DFT results

Calculations on an O atom (of a hydroxyl; neighbours Ga at 1.90 Å (which has 4 O), In at 2.21 Å (6 O); H at 0.976 Å; 0.98 Å from the defect) at interstitial H (charge +1; as a hydroxyl; nearest metals Ga at 2.4 Å, Ga at 2.7 Å, In at 2.8 Å, Ga at 3.1 Å and Ga at 3.4 Å) in amorphous InGaZnO_x (In/Ga/Zn molar ratio 3/2/1) with r2SCAN with half a core hole (remark: such values missed their lab check; a learned potential made the glass) yield a defect-induced shift of the same atom's O K-edge onset of 1.90 eV and an E_centroid(with defect) − E_centroid(without defect) for the same atom's O K-edge absorption of 1.03 eV. With r2SCAN with a full core hole, we obtain for an O atom (of a hydroxyl; neighbours Ga at 1.91 Å (which has 4 O), Ga at 1.94 Å (5 O); H at 0.997 Å; 1.0 Å from the defect) at interstitial H (charge +1; as a hydroxyl; nearest metals Ga at 2.4 Å, Ga at 2.5 Å, Ga at 2.5 Å, Zn at 2.6 Å and In at 3.1 Å) in amorphous InGaZnO_x (In/Ga/Zn molar ratio 1/3/2) (remark: such values missed their lab check; a learned potential made the glass) a defect-induced shift of the same atom's O K-edge onset of 1.79 eV and an E_centroid(with defect) − E_centroid(without defect) for the same atom's O K-edge absorption of 1.01 eV. Calculations on an O atom (neighbours Zn at 1.91 Å (which has 4 O), In at 2.07 Å (4 O), In at 2.20 Å (5 O); 2.87 Å from the defect) at an O vacancy (charge 0; the missing O was bonded to 3 In; nearest metals In at 1.8 Å, In at 1.9 Å, In at 2.3 Å, Ga at 3.2 Å and Zn at 3.6 Å) in amorphous InGaZnO4 of low density (4.75 g/cm³) with r2SCAN with a full core hole (remark: such values missed their lab check; a learned potential made the glass) yield a defect-induced shift of the same atom's O K-edge onset of -0.66 eV and an E_centroid(with defect) − E_centroid(without defect) for the same atom's O K-edge absorption of 0.01 eV. With r2SCAN with half a core hole, we obtain for the O atom (of those within 4 Å) whose 1s level changes most at an O vacancy (charge 0) in amorphous InGaZnO_x (In/Ga/Zn molar ratio 1/1/2) (remark: such values missed their lab check; a learned potential made the glass; some sites may ionize in a larger cell; some sites aren't minima in HSE06; some sites include a lasting rearrangement of the glass) a mean O K-edge threshold shift with respect to the defect-free structure at the same site, 3 sites bonded to 1 In, 1 Ga and 1 Zn of -0.08 eV, a mean O K-edge threshold shift with respect to the defect-free structure at the same site, 7 sites bonded to 1 In, 1 Ga and 2 Zn of -0.16 eV, a mean shift of the O K-edge absorption onset for the 3 sites coordinated by 1 In and 3 Zn, relative to the same atom in the defect-free structure of -0.20 eV, a 32-site average of the O K-edge NEXAFS centroid shift with respect to the same atom in the defect-free cell of -0.07 eV, an O K-edge XANES centroid shift vs. the same atom without the defect (min of 32 sites) of -0.48 eV and a highest value over 32 sites of the oxygen K-edge X-ray absorption centroid shift, referenced to the same atom without the defect of 0.66 eV. Calculations on an O atom (of a hydroxyl; neighbours Ga at 1.88 Å (which has 4 O), Ga at 1.96 Å (5 O); H at 0.982 Å; 0.98 Å from the defect) at interstitial H (charge +1; as a hydroxyl; nearest metals Ga at 2.5 Å, Ga at 2.5 Å, Ga at 2.7 Å, Ga at 2.9 Å and Ga at 3.1 Å) in amorphous Ga2O3 with r2SCAN with half a core hole (remark: such values missed their lab check; a learned potential made the glass) yield a defect-induced shift of the same atom's O K-edge onset of 1.77 eV and an E_centroid(with defect) − E_centroid(without defect) for the same atom's O K-edge absorption of 1.25 eV. Calculations on an O atom (neighbours In at 2.05 Å (which has 5 O), In at 2.06 Å (5 O), In at 2.16 Å (6 O); 2.6 Å from the defect) at an O vacancy (charge +2; the missing O was bonded to 4 In; nearest metals In at 2.3 Å, In at 2.4 Å, In at 2.5 Å, In at 2.8 Å and In at 3.0 Å) in amorphous In-Ga mixed oxide with a molar In-to-Ga ratio of 2:1 with r2SCAN with a full core hole (remark: such values missed their lab check; a learned potential made the glass) yield a defect-induced shift of the same atom's O K-edge onset of -0.19 eV and an E_centroid(with defect) − E_centroid(without defect) for the same atom's O K-edge absorption of 0.04 eV. Calculations on an O atom (neighbours Ga at 1.86 Å (which has 4 O), Zn at 2.10 Å (4 O), Zn at 2.19 Å (4 O), In at 2.19 Å (5 O); 2.37 Å from the defect) at an O vacancy (charge 0; the missing O was bonded to 2 In, 1 Ga and 1 Zn; nearest metals In at 1.9 Å, In at 2.2 Å, Ga at 2.4 Å, Zn at 3.0 Å and Zn at 3.4 Å) in amorphous InGaZnO_x (In/Ga/Zn molar ratio 2/1/3) with r2SCAN with half a core hole (remark: such values missed their lab check; a learned potential made the glass; includes a lasting rearrangement of the glass) yield a defect-induced shift of the same atom's O K-edge onset of -0.74 eV and an E_centroid(with defect) − E_centroid(without defect) for the same atom's O K-edge absorption of -0.46 eV. Calculations on an O atom (of a hydroxyl; neighbours Ga at 1.88 Å (which has 5 O), Ga at 1.88 Å (4 O); H at 0.971 Å; 0.97 Å from the defect) at interstitial H (charge +1; as a hydroxyl; nearest metals Ga at 2.4 Å, Ga at 2.5 Å, Ga at 2.7 Å, Ga at 2.7 Å and In at 3.5 Å) in amorphous In-Ga mixed oxide with a molar In-to-Ga ratio of 1:5 with r2SCAN with half a core hole (remark: such values missed their lab check; a learned potential made the glass; includes a lasting rearrangement of the glass) yield a defect-induced shift of the same atom's O K-edge onset of 3.29 eV and an E_centroid(with defect) − E_centroid(without defect) for the same atom's O K-edge absorption of 1.66 eV. With r2SCAN with a full core hole, we obtain for an O atom (of a hydroxyl; neighbours In at 2.14 Å (which has 5 O), In at 2.20 Å (6 O); H at 0.977 Å; 0.98 Å from the defect) at interstitial H (charge +1; as a hydroxyl; nearest metals In at 2.6 Å, Ga at 2.7 Å, In at 2.7 Å, In at 3.3 Å and In at 3.4 Å) in amorphous In-Ga-Zn oxide (In:Ga:Zn = 10:1:1) (remark: such values missed their lab check; a learned potential made the glass; includes a lasting rearrangement of the glass) a defect-induced shift of the same atom's O K-edge onset of 1.32 eV and an E_centroid(with defect) − E_centroid(without defect) for the same atom's O K-edge absorption of 0.74 eV. Calculations on an O atom (of a hydroxyl; neighbours Ga at 1.84 Å (which has 4 O), Ga at 1.93 Å (5 O); H at 1.008 Å; 1.01 Å from the defect) at interstitial H (charge +1; as a hydroxyl; nearest metals Ga at 2.3 Å, Ga at 2.5 Å, Ga at 2.5 Å, Ga at 2.7 Å and Zn at 2.8 Å) in amorphous Ga-Zn mixed oxide with a molar Ga-to-Zn ratio of 2:1 with r2SCAN with a full core hole (remark: such values missed their lab check; a learned potential made the glass; includes a lasting rearrangement of the glass) yield a defect-induced shift of the same atom's O K-edge onset of 1.60 eV and an E_centroid(with defect) − E_centroid(without defect) for the same atom's O K-edge absorption of 1.08 eV. Calculations on an O atom (of a hydroxyl; neighbours Ga at 1.95 Å (which has 4 O), Ga at 1.99 Å (5 O); H at 0.977 Å; 0.98 Å from the defect) at interstitial H (charge +1; as a hydroxyl; nearest metals Ga at 2.5 Å, Ga at 2.5 Å, Zn at 2.6 Å, Zn at 2.9 Å and Ga at 3.1 Å) in amorphous Ga-Zn mixed oxide with a molar Ga-to-Zn ratio of 5:1 with LAK with a full core hole on r2SCAN geometries (remark: such values missed their lab check; a learned potential made the glass) yield a defect-induced shift of the same atom's O K-edge onset of 1.57 eV and an E_centroid(with defect) − E_centroid(without defect) for the same atom's O K-edge absorption of 0.93 eV. With r2SCAN with half a core hole, we obtain for an O atom (neighbours Ga at 1.88 Å (which has 4 O), Ga at 1.95 Å (5 O), Ga at 1.95 Å (4 O); 3.85 Å from the defect) at an O vacancy (charge 0; the missing O was bonded to 2 Ga and 1 Zn; nearest metals Ga at 1.5 Å, Ga at 1.6 Å, Zn at 2.7 Å, Ga at 3.0 Å and Ga at 3.5 Å) in amorphous InGaZnO_x (In/Ga/Zn molar ratio 1/4/1) (remark: such values missed their lab check; a learned potential made the glass) a defect-induced shift of the same atom's O K-edge onset of 0.63 eV and an E_centroid(with defect) − E_centroid(without defect) for the same atom's O K-edge absorption of 0.01 eV.